First-principles data

Calculations on antipolar orthorhombic (Pbca) Hf0.5Zr0.5O2 with Al on 6.25% of the cation sites, Si on 3.12% of the cation sites and compensating vacancies on 1.56% of the O sites (stress-free, one quasi-random Zr15Hf14Al2SiO63 cell) with r²SCAN (remark: not checked against measurements) yield a smallest pseudocubic lattice constant of 5.023 angstrom, a middle pseudocubic lattice parameter of 5.063 angstrom and a long-axis lattice parameter of the pseudocubic cell of 5.193 angstrom.
Calculations on Al+P co-substituted HfO2 with the tetragonal P42/nmc structure (cation-site fractions: 6.25% Al, 6.25% P) (zero stress, one Hf28Al2P2O64 special quasirandom structure (SQS)) with r²SCAN (remark: not checked against measurements; the tetragonal cell is distorted, and is tetragonal only on average) yield a smallest pseudocubic lattice constant of 5.025 angstrom, a middle pseudocubic lattice parameter of 5.058 angstrom and a long-axis lattice parameter of the pseudocubic cell of 5.200 angstrom.
Calculations on monoclinic (P21/c) Hf0.5Zr0.5O2 with Mg on 3.12% of the cation sites and compensating vacancies on 1.56% of the O sites (clamped to the polar phase's (001) plane at +3% biaxial strain, in its own lowest orientation, one quasi-random Zr16Hf15MgO63 cell) with r²SCAN+rVV10 (remark: not checked against measurements) yield a smallest pseudocubic lattice constant of 5.096 angstrom, a middle pseudocubic lattice parameter of 5.189 angstrom and a long-axis lattice parameter of the pseudocubic cell of 5.399 angstrom.
With r²SCAN, we obtain for m-phase Hf0.5Zr0.5O2 (P21/c) with a germanium content of 6.25% of all cations (film constrained in plane to the (001) net of the polar phase, biaxially strained by +3%, own lowest-energy orientation, alloy modeled by one Hf15Zr15Ge2O64 SQS) (remark: not checked against measurements) a smallest pseudocubic lattice constant of 5.079 angstrom, a middle pseudocubic lattice parameter of 5.179 angstrom and a long-axis lattice parameter of the pseudocubic cell of 5.461 angstrom.
Calculations on tetragonal (P42/nmc) HfO2 with Gd on 12.5% of the cation sites and Ta on 12.5% of the cation sites (stress-free, one quasi-random Hf24Gd4Ta4O64 cell) with r²SCAN (remark: not checked against measurements; the tetragonal cell has distorted in this method) yield a smallest pseudocubic lattice constant of 5.104 angstrom, a middle pseudocubic lattice parameter of 5.126 angstrom and a long-axis lattice parameter of the pseudocubic cell of 5.257 angstrom.
Calculations on Sc-substituted m-phase HfO2 (P21/c) with a Sc cation fraction of 6.25% and a compensating O-vacancy fraction of 1.56% (film constrained in plane to the (111) net of the polar phase, biaxially strained by +2%, own lowest-energy orientation, alloy modeled by one Hf30Sc2O63 SQS) with PBEsol (remark: not checked against measurements) yield a smallest pseudocubic lattice constant of 4.932 angstrom, a middle pseudocubic lattice parameter of 5.098 angstrom and a long-axis lattice parameter of the pseudocubic cell of 5.293 angstrom.
With HSE06, we obtain for Gd,Sc-codoped m-Hf0.5Zr0.5O2 (P21/c), 3.12% Gd and 3.12% Sc per cation site, compensating V_O on 1.56% of O sites (zero stress, one Hf15Zr15GdScO63 special quasirandom structure (SQS)) (remark: not checked against measurements) a smallest pseudocubic lattice constant of 5.155 angstrom, a middle pseudocubic lattice parameter of 5.199 angstrom and a long-axis lattice parameter of the pseudocubic cell of 5.313 angstrom.
With r²SCAN+rVV10, we obtain for monoclinic (P21/c) ZrO2 with Tb on 6.25% of the cation sites and compensating vacancies on 1.56% of the O sites (stress-free, one quasi-random Zr30Tb2O63 cell) (remark: not checked against measurements) a smallest pseudocubic lattice constant of 5.170 angstrom, a middle pseudocubic lattice parameter of 5.233 angstrom and a long-axis lattice parameter of the pseudocubic cell of 5.329 angstrom.
Calculations on Ba-substituted m-phase Hf0.5Zr0.5O2 (P21/c) with a Ba cation fraction of 3.12% and a compensating O-vacancy fraction of 1.56% (zero stress, one Zr16Hf15BaO63 special quasirandom structure (SQS)) with PBEsol (remark: not checked against measurements) yield a smallest pseudocubic lattice constant of 5.114 angstrom, a middle pseudocubic lattice parameter of 5.221 angstrom and a long-axis lattice parameter of the pseudocubic cell of 5.290 angstrom.
Calculations on antipolar orthorhombic (Pbca) Hf0.5Zr0.5O2 with Nb on 12.5% of the cation sites and N on 6.25% of the anion sites (stress-free, one quasi-random Hf14Zr14Nb4O60N4 cell) with r²SCAN+rVV10 (remark: not checked against measurements) yield a smallest pseudocubic lattice constant of 4.992 angstrom, a middle pseudocubic lattice parameter of 5.059 angstrom and a long-axis lattice parameter of the pseudocubic cell of 5.226 angstrom.
Calculations on t-Hf0.5Zr0.5O2:La (P42/nmc) with 12.5% La on the cation sublattice and 3.12% charge-compensating V_O on the O sublattice (film constrained in plane to the (001) net of the polar phase, biaxially strained by +2%, own lowest-energy orientation, alloy modeled by one Hf14Zr14La4O62 SQS) with r²SCAN (remark: not checked against measurements; the tetragonal cell is distorted, and is tetragonal only on average) yield a smallest pseudocubic lattice constant of 5.115 angstrom, a middle pseudocubic lattice parameter of 5.228 angstrom and a long-axis lattice parameter of the pseudocubic cell of 5.414 angstrom.
Calculations on antipolar orthorhombic (Pbca) Hf0.5Zr0.5O2 doped with 6.25 cat.% Gd, charge-compensated by oxygen vacancies on 1.56% of the O sites (film constrained in plane to the (111) net of the polar phase, biaxially strained by 0%, own lowest-energy orientation, alloy modeled by one Hf15Zr15Gd2O63 SQS) with r²SCAN+rVV10 (remark: not checked against measurements) yield a smallest pseudocubic lattice constant of 5.037 angstrom, a middle pseudocubic lattice parameter of 5.097 angstrom and a long-axis lattice parameter of the pseudocubic cell of 5.258 angstrom.
Calculations on tetragonal (P42/nmc) ZrO2 with Al on 3.12% of the cation sites, Ga on 3.12% of the cation sites and compensating vacancies on 1.56% of the O sites (stress-free, one quasi-random Zr30AlGaO63 cell) with r²SCAN+rVV10 (remark: not checked against measurements) yield a smallest pseudocubic lattice constant of 5.067 angstrom, a middle pseudocubic lattice parameter of 5.068 angstrom and a long-axis lattice parameter of the pseudocubic cell of 5.191 angstrom.
With r²SCAN, we obtain for tetragonal (P42/nmc) HfO2 with Mg on 3.12% of the cation sites and compensating vacancies on 1.56% of the O sites (clamped to the polar phase's (111) plane at -1% biaxial strain, in its own lowest orientation, one quasi-random Hf31MgO63 cell) (remark: not checked against measurements; the tetragonal cell is distorted, and is tetragonal only on average) a smallest pseudocubic lattice constant of 5.079 angstrom, a middle pseudocubic lattice parameter of 5.079 angstrom and a long-axis lattice parameter of the pseudocubic cell of 5.148 angstrom.
With r²SCAN+rVV10, we obtain for Sr-substituted polar orthorhombic ZrO2 with Sr on 3.12% of cation sites and 1.56% of the O sites vacant to compensate it (film constrained in plane to the (111) net of the polar phase, biaxially strained by -1%, own lowest-energy orientation, alloy modeled by one Zr31SrO63 SQS) (remark: not checked against measurements) a smallest pseudocubic lattice constant of 5.048 angstrom, a middle pseudocubic lattice parameter of 5.088 angstrom and a long-axis lattice parameter of the pseudocubic cell of 5.259 angstrom.
Calculations on monoclinic (P21/c) ZrO2 with Al on 6.25% of the cation sites and compensating vacancies on 1.56% of the O sites (clamped to the polar phase's (001) plane at -2% biaxial strain, in its own lowest orientation, one quasi-random Zr30Al2O63 cell) with LDA (remark: not checked against measurements) yield a smallest pseudocubic lattice constant of 4.900 angstrom, a middle pseudocubic lattice parameter of 5.086 angstrom and a long-axis lattice parameter of the pseudocubic cell of 5.314 angstrom.
With PBEsol, we obtain for P21/c ZrO2 (on a (011) polar-phase template at -2% epitaxial strain, each phase in its own minimum-energy orientation) (remark: not checked against measurements) a smallest pseudocubic lattice constant of 5.146 angstrom, a middle pseudocubic lattice parameter of 5.152 angstrom and a long-axis lattice parameter of the pseudocubic cell of 5.393 angstrom.
With LDA, we obtain for monoclinic (P21/c) Hf0.5Zr0.5O2 with Si on 3.12% of the cation sites (stress-free, one quasi-random Zr16Hf15SiO64 cell) (remark: not checked against measurements) a smallest pseudocubic lattice constant of 5.055 angstrom, a middle pseudocubic lattice parameter of 5.132 angstrom and a long-axis lattice parameter of the pseudocubic cell of 5.242 angstrom.
Calculations on Gd+Nb co-substituted HfO2 with the tetragonal P42/nmc structure (cation-site fractions: 6.25% Gd, 6.25% Nb) (zero stress, one Hf28Gd2Nb2O64 special quasirandom structure (SQS)) with LDA (remark: not checked against measurements; the tetragonal cell is distorted, and is tetragonal only on average) yield a smallest pseudocubic lattice constant of 5.016 angstrom, a middle pseudocubic lattice parameter of 5.040 angstrom and a long-axis lattice parameter of the pseudocubic cell of 5.103 angstrom.
Calculations on Ce-doped monoclinic (P21/c) ZrO2 with 12.5% of the cation sites substituted, the dopants filling adjacent cation planes in turn, normal to the polar phase's c axis (Zr28Ce4O64 supercell, zero stress) with PBEsol yield a smallest pseudocubic lattice constant of 5.181 angstrom, a middle pseudocubic lattice parameter of 5.252 angstrom and a long-axis lattice parameter of the pseudocubic cell of 5.346 angstrom.
With r²SCAN, we obtain for Sc+P co-substituted HfO2 with the tetragonal P42/nmc structure (cation-site fractions: 9.38% Sc, 9.38% P) (zero stress, one Hf26Sc3P3O64 special quasirandom structure (SQS)) (remark: not checked against measurements; the tetragonal cell is distorted, and is tetragonal only on average) a smallest pseudocubic lattice constant of 5.015 angstrom, a middle pseudocubic lattice parameter of 5.110 angstrom and a long-axis lattice parameter of the pseudocubic cell of 5.184 angstrom.
Calculations on t-HfO2:La (P42/nmc) with 6.25% La on the cation sublattice and 1.56% charge-compensating V_O on the O sublattice (film constrained in plane to the (111) net of the polar phase, biaxially strained by -3%, own lowest-energy orientation, alloy modeled by one Hf30La2O63 SQS) with PBEsol (remark: not checked against measurements; the tetragonal cell is distorted, and is tetragonal only on average) yield a smallest pseudocubic lattice constant of 5.076 angstrom, a middle pseudocubic lattice parameter of 5.101 angstrom and a long-axis lattice parameter of the pseudocubic cell of 5.140 angstrom.
Calculations on t-Hf0.25Zr0.75O2:Ca (P42/nmc) with 3.12% Ca on the cation sublattice and 1.56% charge-compensating V_O on the O sublattice (zero stress, one Zr24Hf7CaO63 special quasirandom structure (SQS)) with LDA (remark: not checked against measurements) yield a smallest pseudocubic lattice constant of 5.033 angstrom, a middle pseudocubic lattice parameter of 5.034 angstrom and a long-axis lattice parameter of the pseudocubic cell of 5.101 angstrom.
Calculations on m-phase ZrO2 (P21/c) with a silicon content of 18.8% of all cations (zero stress, one Zr26Si6O64 special quasirandom structure (SQS)) with HSE06 (remark: not checked against measurements; a more distorted form of the stress-free monoclinic phase is lower) yield a smallest pseudocubic lattice constant of 5.042 angstrom, a middle pseudocubic lattice parameter of 5.079 angstrom and a long-axis lattice parameter of the pseudocubic cell of 5.332 angstrom.
With LDA, we obtain for antipolar Pbca-ZrO2 with 12.5% of the host cations replaced by silicon (zero stress, one Zr28Si4O64 special quasirandom structure (SQS)) (remark: not checked against measurements) a smallest pseudocubic lattice constant of 4.968 angstrom, a middle pseudocubic lattice parameter of 5.036 angstrom and a long-axis lattice parameter of the pseudocubic cell of 5.122 angstrom.
With r²SCAN+rVV10, we obtain for the tetragonal polymorph of HfO2 (P42/nmc) with tin replacing 6.25% of the host cations (film constrained in plane to the (001) net of the polar phase, biaxially strained by -2%, own lowest-energy orientation, alloy modeled by one Hf30Sn2O64 SQS) (remark: not checked against measurements; the tetragonal cell is distorted, and is tetragonal only on average) a smallest pseudocubic lattice constant of 4.915 angstrom, a middle pseudocubic lattice parameter of 5.130 angstrom and a long-axis lattice parameter of the pseudocubic cell of 5.252 angstrom.
Calculations on t-phase HfO2 (P42/nmc) doped with 3.12% La (cation-site basis) and 1.56% F (anion-site basis) (zero stress, one Hf31LaO63F special quasirandom structure (SQS)) with r²SCAN (remark: not checked against measurements) yield a smallest pseudocubic lattice constant of 5.089 angstrom, a middle pseudocubic lattice parameter of 5.099 angstrom and a long-axis lattice parameter of the pseudocubic cell of 5.239 angstrom.
With r²SCAN+rVV10, we obtain for antipolar orthorhombic Pbca HfO2 with 1.56% uncompensated O vacancies on the O sites (lattice-matched to the (111) plane of the polar phase at 0% biaxial strain, in its own lowest-energy orientation, Hf32O63 supercell) (remark: not checked against measurements) a smallest pseudocubic lattice constant of 5.000 angstrom, a middle pseudocubic lattice parameter of 5.038 angstrom and a long-axis lattice parameter of the pseudocubic cell of 5.223 angstrom.
Calculations on La,Ce-codoped m-HfO2 (P21/c), 6.25% La and 3.12% Ce per cation site, compensating V_O on 1.56% of O sites (zero stress, one Hf29La2CeO63 special quasirandom structure (SQS)) with PBEsol (remark: not checked against measurements) yield a smallest pseudocubic lattice constant of 5.136 angstrom, a middle pseudocubic lattice parameter of 5.221 angstrom and a long-axis lattice parameter of the pseudocubic cell of 5.287 angstrom.
With LDA, we obtain for t-Hf0.5Zr0.5O2:Mg (P42/nmc) with 6.25% Mg on the cation sublattice and 3.12% charge-compensating V_O on the O sublattice (film constrained in plane to the (111) net of the polar phase, biaxially strained by +2%, own lowest-energy orientation, alloy modeled by one Hf15Zr15Mg2O62 SQS) (remark: not checked against measurements; the tetragonal cell is distorted, and is tetragonal only on average) a smallest pseudocubic lattice constant of 5.047 angstrom, a middle pseudocubic lattice parameter of 5.053 angstrom and a long-axis lattice parameter of the pseudocubic cell of 5.127 angstrom.
With r²SCAN+rVV10, we obtain for t-Hf0.5Zr0.5O2:Co (P42/nmc) with 6.25% Co on the cation sublattice and 3.12% charge-compensating V_O on the O sublattice (zero stress, one Hf15Zr15Co2O62 special quasirandom structure (SQS)) (remark: not checked against measurements) a smallest pseudocubic lattice constant of 5.063 angstrom, a middle pseudocubic lattice parameter of 5.069 angstrom and a long-axis lattice parameter of the pseudocubic cell of 5.151 angstrom.
With HSE06, we obtain for monoclinic (P21/c) Hf0.5Zr0.5O2 with Al on 12.5% of the cation sites and Nb on 12.5% of the cation sites (stress-free, one quasi-random Hf12Zr12Al4Nb4O64 cell) (remark: not checked against measurements) a smallest pseudocubic lattice constant of 5.068 angstrom, a middle pseudocubic lattice parameter of 5.079 angstrom and a long-axis lattice parameter of the pseudocubic cell of 5.309 angstrom.